{"compound": "rubidium gallium oxide (RbGaO₂)", "space_group": "Pbca, no. 61", "method": "HSE06", "calculated min. direct gap [eV]": 4.86, "ρ [g/cm³]": 4.75, "decomposition energy (negative if stable) [meV atom⁻¹]": -94}
{"compound": "As1 Bi1 Ca2 O6", "space_group": "Cmc2₁, no. 36", "method": "r2SCAN, with faces that a learned potential relaxed and DFT didn't", "E_form of a 5 nm particle from MLFF-relaxed slabs not re-relaxed in DFT [eV atom⁻¹]": -2.203}
{"compound": "lutetium zirconium oxide (Lu₂ZrO₅)", "space_group": "Cmcm, no. 63", "method": "r2SCAN", "calculated band gap Eg [eV]": 4.54}
{"compound": "Cu2CdSnTe4", "space_group": "I-42m", "system": "neutral Te vacancy, Te-rich", "method": "r2SCAN+rVV10", "E_f [eV]": 1.87}
{"compound": "zinc tungstate", "space_group": "C2/m, no. 12", "measured": "ZnWO4 (P2/c): formation enthalpy -293 kcal/mol (298 K)", "method": "r2SCAN", "formation energy per atom [eV atom⁻¹]": -2.08}
{"compound": "silver zinc aluminum sulfide (AgZn₂AlS₄)", "space_group": "I4̄2m, no. 121", "method": "HSE06", "calculated band gap Eg [eV]": 3.14}
{"compound": "Bi1 O1 S1", "space_group": "I4/mmm, no. 139", "method": "r2SCAN", "ρ [g/cm³]": 7.53, "decomposition energy (negative if stable) [meV atom⁻¹]": 86, "cohesive energy of the solid [eV atom⁻¹]": 3.56}
{"compound": "palladium mercury arsenide (Pd₅HgAs)", "space_group": "P4/mmm, no. 123", "method": "r2SCAN", "ρ [g/cm³]": 11.75, "decomposition energy (negative if stable) [meV atom⁻¹]": -36, "cohesive energy of the solid [eV atom⁻¹]": 3.74, "Fermi-level density of states [per eV per atom]": 0.35}